DFT results

zirconium disilicide [Cmcm], molybdenum diffusion via vacancies, on Zr's site, paired with a vacancy of Zr, axes c < a < b / optB86b-vdW on r2SCAN geometries (remark: the same calculation in r2SCAN missed its lab check; an upper bound) / activation energy of diffusion at a fixed vacancy concentration: 4.30 eV
diamond cubic Si [Fd-3m], Te on Si's site next to interstitial C, net spin 1 μB at charge +1 and 0 μB at charge 0 / HSE / mass-weighted displacement ΔQ between the charge states (+1/0): 1.09 amu^½ Å / largest displacement of an atom between the charge states (+1/0): 0.11 Å
iridium(111) carrying a quarter monolayer of oxygen in fcc hollows, (2×2), band of the bend of CH bonded to two C and Ru (the 5th highest in wavenumber of 6 such; 7 modes per cell) at the reacting site after the step Ru(EtCp)2 → C14H17Ru* + H* (Ru(EtCp)2 dissociates at a C-H bond of an ethyl's CH3), 1.0 nm² cell / rev-vdW-DF2 (remark: not checked against measurements; the product may have lower forms) / infrared intensity (per cell, field normal to the surface): 3.7 km/mol
ScAl [Pm-3m], scandium vacancy (V_{Sc}) diffusion, self-diffusion / optB86b-vdW on r2SCAN geometries (remark: not checked against measurements; the whole cell distorts, so it may depend on the cell's size; an upper bound; activation energies built on it missed their lab check) / migration barrier (in all three dimensions): 1.45 eV
bare Mo(110), gain peak (mostly the C-H stretch of CH3 bonded to C) in the infrared difference spectrum (after less before, reacting groups only, field normal to the surface, 20 cm-1 line width) of the step ZnEt2 → ZnEt* + Et*, 1.1 nm² cell / r2SCAN+rVV10 (remark: not checked against measurements; the product may have lower forms) / infrared intensity gained (per cell, as that of one line of the same height): 6.3 km/mol
anatase TiO2 [I41/amd], Cr on Ti's site, charge +2, spin 1, about Cs symmetry, nucleus: Cr with 6 O at 1.62 to 2.06 Å, part of the defect and with the most spin / DD-PBE0 on HSE06 geometries (remark: not checked against measurements; a lower, rearranged state exists; the ground state is unsure) / quadrupole coupling eQVzz/h of ⁵³Cr: -16.3 MHz
Zn4SeS3 [P-43m], phosphorus interstitial (P_{i}), an ordered alloy / DD-RSH-CAM (remark: a lower state may be missing; this method missed its lab check) / transition level above valence band (+3/+1): 0.84 eV / transition level below conduction band (+3/+1): 2.86 eV / transition level above valence band (+1/0): 1.65 eV / transition level below conduction band (+1/0): 2.05 eV / transition level above valence band (0/-1): 2.44 eV / transition level below conduction band (0/-1): 1.27 eV
atomic Ni adsorbed on Ni/Si-terminated NiSi(111) precovered with 10.4 O per nm², 1.16 nm² cell / rev-vdW-DF2 (remark: the surface itself rearranges; the layer rearranges into a lower form than its reference; an adsorbed atom has sunk below the surface; the layer has a lower arrangement that the search missed; the search may have missed a lower arrangement of the layer; may include a further rebuilding of the surface) / net Bader charge on the adsorbate: -0.33 e / work function change on adsorption: 0.01 eV / highest harmonic wavenumber of the adsorbate: 232 cm-1
alpha-cristobalite SiO2 (101) surface carrying 4.9 × 10¹⁴ single silanols/cm², band of the Hf-O stretch of O bonded to Ge and Hf (mixed with the skeletal bend at Ge bonded to four O; one mode per cell) at the reacting site after the step Ge-O-H* + Hf(NMe2)4 → Ge-O-Hf(NMe2)3* + HNMe2 (earlier: GeCl4 binds at O-H and loses Cl as HCl, then H2O replaces the grafted group's Cl with OH, releasing HCl (three times)), 1.6 nm² cell / rev-vdW-DF2 (remark: not checked against measurements; the product may have lower forms; less sure, as it couples to atoms that were held) / infrared intensity (per cell, field normal to the surface): 39 km/mol
amorphous In-Zn oxide (In:Zn = 1:3), Zn atom (bonded to 4 O; to 5 O without the defect; 1.96 Å from the defect) at an O vacancy holding one H (charge -1; as H on metal; the missing O was bonded to 1 In and 3 Zn; nearest metals In at 1.7 Å, Zn at 1.9 Å, Zn at 2.0 Å, Zn at 2.2 Å and Zn at 3.1 Å) / r²SCAN (remark: not checked against measurements; a learned potential made the glass; it may ionize in a larger cell; metals trap two of the electrons, and in HSE06 such forms are almost never as stable as charge +1; without the cell's charged background, about 0.2 eV higher per unit of positive charge; with the core hole its sign may differ) / initial-state Zn 1s binding-energy shift (relative to its element's mean in the defect-free film): 0.52 eV / initial-state Zn 1s binding-energy shift (relative to the same atom without the defect): 0.51 eV
amorphous In-Ga-Zn oxide (In:Ga:Zn = 4:2:3), O atom (neighbours Ga at 1.85 Å (which has 4 O), Ga at 1.86 Å (4 O), In at 2.19 Å (6 O)), defect-free, quenched sample 5, 1 eV broadening, energy scale calibrated to ZnO's measured peak / r2SCAN with a full core hole (remark: such values missed their lab check; a learned potential made the glass) / onset of the O K-edge absorption (where the cross-section reaches 0.25 Mb): 532.60 eV / centroid of the O K-edge absorption (over 528 to 548 eV): 538.61 eV / peak energy of the O K-edge absorption (1st of 3 peaks): 534.3 eV / peak energy of the O K-edge absorption (2nd of 3 peaks): 536.0 eV / peak energy of the O K-edge absorption (3rd of 3 peaks): 538.9 eV
NH* on Al/Ru-terminated RuAl(110) / rev-vdW-DF2 / shortest bond from adsorbate N to surface Al: 1.88 Å / shortest bond from adsorbate N to surface Ru: 2.03 Å / N-H bond length within the adsorbate: 1.03 Å